DFT results

| compound | space group | case | functional | remark | result |
|---|---|---|---|---|---|
| zinc-blende InP | F-43m | interstitial Co | DD-RSH-CAM | a lower state may be missing; less sure for a partly filled d or f shell; this method missed its lab check | (2+/+) charge transition level above the VBM 1.21 eV; (2+/+) charge transition level below the CBM 0.24 eV |
| alpha-quartz germanium dioxide | P3121 | substitutional aluminum impurity at the germanium site, dopant-favourable growth limit, (Δμ_Al, Δμ_Ge) = (-6.76, -3.08) eV with respect to the elements | r²SCAN with HSE06 band edges | not checked against measurements | formation energy (charge +2, Fermi level at VBM) 0.96 eV; formation energy (charge -1, Fermi level at VBM) 4.43 eV; formation energy (E_F = E_g/2) 1.69 eV |
| bare tungsten(110) | - | reaction SiH3(nBu) → C4H11Si* + H* (by C-H scission; SiH3(nBu) = butylsilane), slab cell with a surface area of 1.13 nm² | r²SCAN+rVV10 | - | q_B(reacting W, TS) from Bader charge analysis 0.35 e; q_B(reacting C, TS) from Bader charge analysis -0.19 e; q_B(reacting H, TS) from Bader charge analysis -0.22 e |
| the aqueous cleavage of the Ge-O bond of GeF3-OGe(OH)3 (a cluster model of GeO2) by HF | - | 3 further explicit waters, etchant at 1 mol/L, associative path | PBE0-D3(BJ)/SMD//B3LYP-D4 | this method missed its lab check | activation free energy at 25 °C (largest rise from the reactants or any earlier minimum) 25.7 kJ/mol; log10 k (Eyring, per bond, k in s⁻¹, 25 °C, 1 M etchant) 8.3 |
| GaAs (111)A (clean, 2x2 reconstruction) | - | neutral Si atom on Ga's site, lateral cell area of 1.66 nm² | r²SCAN+rVV10 | this method missed its lab check | segregation energy from the fifth atomic layer to the top atomic layer (negative if favourable) -0.40 eV; fifth-to-third atomic layer segregation energy ΔE_seg (negative when energetically favored) -0.21 eV |
| As-doped Ge (Fd-3m, 6.8×10²⁰ cm⁻³, 1.56 at.% substitutional As) | - | periodic charge-neutral doping, pristine r2SCAN lattice constants, SOC not included, using the L-valley conduction band edge | HSE06 on r²SCAN geometries | not checked against measurements; the sampled k-points may miss some valleys | E_F relative to the CB edge 0.373 eV |
| orthorhombic Ba3Ge5 | Cmcm | r2SCAN-optimized geometry with lattice parameters b < a < c | PBEsol + Boltzmann transport with a constant mean free path | the same calculation in r2SCAN missed its lab check; a component's sign depends on the scattering that is assumed | low-field ordinary Hall constant at 295 K for a field applied along the a direction (positive if hole-like) 2.75 ×10⁻¹⁰ m³/C; weak-field ordinary Hall coefficient at 295 K with the magnetic field along the b axis 4.47 ×10⁻¹⁰ m³/C; low-field ordinary Hall coefficient R_H at 295 K for B ∥ c 0.763 ×10⁻¹⁰ m³/C; ordinary Hall coefficient R_0 in the weak-field limit at 295 K, averaged over directions (negative for electron-like carriers) 2.66 ×10⁻¹⁰ m³/C |
| vapor-phase ligand metathesis of CuCl with SiH(CH3)3 giving CuH and SiCl(CH3)3 | - | - | transition-state theory with Eckart tunneling on ωB97M-V//ωB97X-D3(BJ) | not checked against measurements; overstated, as the saddle lies below the reactants; the pair may be trapped as a complex | log10 of the ratio of reaction rate to collision rate at 100 °C in the high-pressure limit -4.3; log10 of the ratio of reaction rate to collision rate at 200 °C in the high-pressure limit -4.3; log10 of the ratio of reaction rate to collision rate at 300 °C in the high-pressure limit -4.3; log10 of the ratio of reaction rate to collision rate at 400 °C in the high-pressure limit -4.2 |
| the reaction CH3N* → CH2N* + H* on Si-terminated CoSi2(111) | - | - | optB88-vdW//rev-vdW-DF2 | the same calculation in rev-vdW-DF2 missed its lab check | intrinsic activation energy of the surface step, from the adsorbed reactant 0.71 eV |
| β-Si3N4(0001) (NH2: 6.0 nm⁻², NH: 6.0 nm⁻²) | - | band of the Mo-F stretch of F bonded to Mo (2 modes per cell) at the reacting site after the step N-MoF5* + N2H4 → N-MoF4(NHNH2)* + HF (earlier: MoF6 binds at N-H and loses F as HF; one surface proton had also moved), A_cell = 1.5 nm² | r²SCAN+rVV10 | not checked against measurements; the product may have lower forms; less sure, as it couples to atoms that were held | surface-normal component of the infrared intensity per cell 1.0 km/mol |
| γ-TiAl(110) (Al termination) with a NH2 adlayer | - | lateral cell area: 1.37 nm² | RPBE//rev-vdW-DF2 | not checked against measurements; the surface itself rearranges; at best metastable in rev-vdW-DF2; lies above a mixture of thinner and denser layers in rev-vdW-DF2; may be far too high, as forms that rebuild the surface were set aside | adsorbate formation energy averaged over the layer, 14.6 nm⁻², with chemical potentials set by NH3(g) and H2(g) 0.15 eV |
| hexagonal Ta5N6 | P63/mcm | crystal structure from r2SCAN | HSE06 + Boltzmann transport with a constant mean free path | the same calculation in r2SCAN missed its lab check | 295 K Hall concentration (unsigned, from the mean Hall coefficient) 1.74 ×10²² cm⁻³; carrier Hall mobility normalised to a mean free path of 1 nm at 295 K 1.98 cm² V⁻¹ s⁻¹ |
| Rh | Fm-3m | free-standing 2.29 nm thick (110) film, 17 atomic layers, 300 K, current along [1-10] | PBEsol + non-self-consistent spin-orbit coupling on rescaled r²SCAN geometries | not checked against measurements; functionals differ widely on its moments | ballistic conductance per unit width at E − E_F = -0.2 eV 45.9 G₀/nm; ballistic conductance per unit width at E − E_F = -0.1 eV 47.6 G₀/nm; ballistic conductance per unit width at E − E_F = +0.1 eV 48.7 G₀/nm; ballistic conductance per unit width at E − E_F = +0.2 eV 49.2 G₀/nm |
| wurtzite AlN doped with In (16.7% of all cation sites), with the dopants restricted to alternating c-planes | - | fully relaxed Al40In8N48 supercell | HSE06 | the same calculation in r2SCAN+rVV10 missed its lab check | basal-plane high-frequency permittivity ε_∞,11, 3 ∥ c 4.46; ion-clamped dielectric constant parallel to c 4.65 |
| porous organosilicate glass (SiCOH) with two methyl groups to three Si (modelled as Si27C18O45H54) | - | one He atom, at one cell's lowest site, centred 2.83 Å from the nearest atom of the undisturbed glass, closest contact He to H 2.83 Å, at rest | r²SCAN+rVV10 | the glass is a bond-switching model | Bader charge on He -0.01 e; largest shift in position of a host atom 0.10 angstrom; host strain energy 0.00 eV |
| cubic copper | Fm-3m | S adatom on the (111) surface, vicinal (332) face without reconstruction, 11.7 Å terraces separated by close-packed B ledges (triangular microfacets), one S per 7.6 Å of ledge, occupying an hcp hollow at the centre of the terrace and bonding to 3 terrace Cu | PBEsol | not checked against measurements | ΔE vs. lowest-energy terrace site 0.02 eV |
| beta-gallium oxide | C2/m | hydrogen-oxygen pair (H(i)–O(i)), charge -1, C1 but nearly Cs symmetry, local vibrational mode: the 3rd highest of 5, a bend or wag of H across its bond to O | PBEsol at r²SCAN's lattice | - | harmonic vibrational frequency 1046 cm⁻¹ |
| SiOCH, modeled as methylated amorphous SiO2 with 2.8 Si-CH3 and 1.4 OH per nm² | - | p-toluidine adsorbed, slab cell with a surface area of 1.45 nm² | optB88-vdW//r²SCAN+rVV10 | not checked against measurements; one patch of a glass that a learned potential made; the slab may have a lower form | molecular adsorption energy (negative if bound) -1.27 eV |
| Zr2Si | I4/mcm | 0.2 at.% excess Zr | PBEsol + dilute-defect thermodynamics | the same calculation in r2SCAN missed its lab check on diffusion in compounds; a lower path may exist | Q_eff(V_Si, ⟂ c, 300 °C) = E_f + E_m 6.12 eV; Q_eff ⊥ c (300 °C, Si antisite-vacancy pair, formation + migration) 11.84 eV; Q_eff ⊥ c (300 °C, Zr antisite-vacancy pair, formation + migration) 5.08 eV; effective E_a of diffusion by the divacancy mechanism at 300 °C, basal plane, sum of formation and migration energies 6.13 eV; effective activation energy for Si interstitial-mediated diffusion in the basal plane at 300 °C (formation + migration) 7.31 eV; effective activation energy for Zr interstitial-mediated diffusion in the basal plane at 300 °C (formation + migration) 5.15 eV |
| low-density a-InGaZnO4 (ρ = 5.53 g/cm³) | - | O atom (bonded to 3 In and 1 Zn; 3.14 Å from the defect) at an O vacancy holding one H (charge +1; as H on metal; the missing O was bonded to 1 In and 2 Zn; nearest metals Zn at 1.5 Å, Zn at 1.6 Å, In at 2.5 Å, Ga at 2.9 Å and Zn at 3.4 Å) | HSE06 on r²SCAN geometries | such values missed their lab check; a learned potential made the glass | ¹⁷O quadrupolar coupling constant C_Q 3.24 MHz |
| isolated neutral Na–Si diatomic system | - | lowest state found, referenced to the free atoms | scalar-relativistic PBE0 | not checked against measurements | energy relative to the separated atoms at R = 2.4 Å -1.244 eV |
| atomic Cl adsorbed on amorphous HfO2 with 6.7 OH per nm² | - | coverage 0.84 per nm² | ωB97M-V//r²SCAN+rVV10 | not checked against measurements; one small patch, and a learned potential made the glass | E_slab+ads − E_slab − E_ads,free -1.15 eV; E(adsorbate/surface) − E(surface) − ½E(Cl2) 0.10 eV |
| gaseous CF3OCH3 | - | name: methyl trifluoromethyl ether | ωB97X-D3(BJ) | - | vibrational zero-point energy 1.571 eV |
| *Al(C2H5)I2 → *AlI2 + *C2H5 on the Al-terminated (110) facet of Al3Ti | - | - | RPBE//rev-vdW-DF2 | - | intrinsic activation energy of the surface step, from the adsorbed reactant 0.39 eV; TS energy vs. gas-phase reactant -0.57 eV |